Simulation summary

When Pb2HgO2Cl2 (C2/m) is calculated with r2SCAN+rVV10, the volume is 21.5 Å³ per atom.

We ran r2SCAN meta-GGA on Hg$_{3}$AgTe$_{3}$I (Amm2, no. 38) and found that its formation energy is -0.22 eV per atom.

We ran r2SCAN meta-GGA on AlZnRh$_{2}$ (Fm$\bar{3}$m, no. 225) and found that its resistivity at 300 K of a square wire 8 nm wide in r2SCAN is 17.9 μΩ cm.

We ran r2SCAN meta-GGA on PtMnLa$_{2}$O$_{6}$ (R$\bar{3}$, no. 148) and found that its mean electron effective mass is 1.58 electron masses.

When matlockite-type SrIF is calculated with r2SCAN meta-GGA, the bulk modulus is 17 GPa, the shear modulus is 13 GPa and the Young's modulus is 31 GPa.

When ThPo (Pm$\bar{3}$m, no. 221) is calculated with DFT (PBEsol), the phonon-limited resistivity at 300 K along the best direction is 8.74 μΩ cm and the ratio of the highest to the lowest resistivity by direction is 1.00.

We ran r2SCAN meta-GGA on SnMgBaS$_{4}$ (I$\bar{4}$, no. 82) and found that its volume is 28.2 Å³ per atom.

We ran r2SCAN+D4 on HgLuSI (Pmmn, no. 59) and found that its density-of-states mass of the electrons is 1.21 mₑ, its electrons' least distance to the next band, among the states near their edge is 0.31 eV, its electron mass in the lightest direction is 0.33 mₑ, its electron mass in the heaviest direction is 12.16 mₑ, its electrons' distance to the next band at their edge is 0.44 eV and its density-of-states mass of the holes is 3.57 mₑ.

When TcTi$_{4}$ (I4/m, no. 87) is calculated with PBEsol+Gutzwiller, the mass enhancement by the Gutzwiller approximation is 1.08, the electronic heat capacity coefficient γ by the Gutzwiller approximation, per formula unit is 17.4 mJ/(mol K²) and the root-mean-square local moment along one axis by the Gutzwiller approximation, on the most magnetic site is 1.59 μB.

When CuSe (P-6m2) is calculated with r2SCAN meta-GGA, the net magnetic moment is 0.00 μB per atom.

We ran optB86b-vdW on beta-SnS and found that its formation energy is -0.53 eV per atom. Measurements on SnS (Pnma) find a formation enthalpy of -100 kJ/mol (298 K).

When In$_{2}$BaTe$_{4}$ (Cccm, no. 66) is calculated with r2SCAN+rVV10, the hole mass in the heaviest direction is 1.15 mₑ, the holes' distance to the next band at their edge is 0.02 eV, the electrons' least distance to the next band, among the states near their edge is 0.92 eV, the holes' least distance to the next band, among the states near their edge is 0.00 eV, the distance from the electrons' edge to the other spin's is 0.00 eV and the distance from the holes' edge to the other spin's is 0.00 eV.

When MoZnCa$_{2}$N$_{4}$ (I$\bar{4}$, no. 82) is calculated with HSE06 hybrid DFT, the calculated band gap is 3.46 eV.

When Zn$_{2}$MgTm (Fm$\bar{3}$m, no. 225) is calculated with r2SCAN meta-GGA (remark: 4f moments left out), the net magnetic moment is 0.00 μB per atom.

We ran r2SCAN+rVV10 on Zn$_{2}$P$_{2}$Se$_{6}$ (C2/m, no. 12) and found that its density is 4.82 g/cm³, its energy above competing phases is -12 meV/atom and its cohesive energy is 3.05 eV/atom.

We ran r2SCAN meta-GGA on VLi$_{2}$O$_{2}$ (P$\bar{3}$m1, no. 164) and found that its largest atomic moment is 2.15 μB, its magnetisation is 0.00 T and its lead of parallel spins over the best other order is -219 meV per magnetic atom.

We ran r2SCAN+rVV10 on Li3HS (Pm-3m) and found that its formation energy is -1.05 eV per atom.

When La$_{4}$Si$_{3}$ (C2/c, no. 15) is calculated with r2SCAN meta-GGA, the volume is 28.7 Å³ per atom.

When AgCsF$_{6}$ (R$\bar{3}$, no. 148) is calculated with r2SCAN with spin-orbit coupling, the band gap with spin-orbit coupling in r2SCAN is 2.10 eV.

We ran r2SCAN meta-GGA on ZnIr$_{2}$Ta (I4/mmm, no. 139) and found that its density is 17.67 g/cm³, its cohesive energy is 6.56 eV/atom and its states at Fermi level is 0.255 per eV per atom.

We ran r2SCAN meta-GGA on BaSnP$_{2}$O$_{8}$ (R$\bar{3}$, no. 148) and found that its formation energy is -2.59 eV per atom.

We ran r2SCAN meta-GGA on InSbO$_{4}$ (Cmmm, no. 65) and found that its density-of-states mass of the electrons is 0.23 mₑ, its electron mass in the lightest direction is 0.20 mₑ, its electron mass in the heaviest direction is 0.28 mₑ, its electrons' distance to the next band at their edge is 4.01 eV, its density-of-states mass of the holes is 1.67 mₑ and its hole mass in the lightest direction is 1.24 mₑ.

We ran r2SCAN+rVV10 on SiNI (Pca2$_{1}$, no. 29) and found that its formation energy is -0.86 eV per atom.

We ran r2SCAN+rVV10 on PtAg$_{2}$Br$_{6}$ (C2/m, no. 12) and found that its density is 6.23 g/cm³ and its cohesive energy is 2.75 eV/atom.

When BiBaLiTe (I4/mmm, no. 139) is calculated with r2SCAN+rVV10, from the optical spectrum, the plasma energy of the free electrons is 3.46 eV.

When WK$_{3}$OHS$_{4}$ (Pmn2$_{1}$, no. 31) is calculated with HSE06 hybrid DFT, the calculated least direct gap is 3.27 eV.

We ran r2SCAN+rVV10 on Rb2(IO3)(NO3) (Cm) and found that its formation energy is -1.07 eV per atom.

When ZnBa$_{2}$Br$_{3}$Cl$_{3}$ (P3, no. 143) is calculated with at 0 K, r2SCAN+rVV10, the largest clamped Pockels coefficient r is 1.22 pm/V, the largest clamped n³r is 8.7 pm/V and the clamped n³r over the permittivity along the field in the best direction is 0.75 pm/V.

When In3CrO6 (R3) is calculated with r2SCAN+U, the density is 6.65 g/cm³ and the energy above competing phases is 42 meV/atom.

We ran r2SCAN+rVV10 on Ir$_{3}$Rh$_{3}$Pr$_{2}$B$_{4}$ (P6/mmm, no. 191) (remark: 4f moments left out) and found that its net magnetic moment is 0.00 μB per atom.

We ran r2SCAN, of the electrons alone, at long wavelengths on Ba$_{2}$GeSe$_{4}$ (P2$_{1}$/m, no. 11) and found that its birefringence is 0.081 and its refractive index is 2.346.

We ran r2SCAN+rVV10 on CsGaSe2-mC16 (C2/c) and found that its calculated Kane energy of the transition across the least direct gap is 0.00 eV.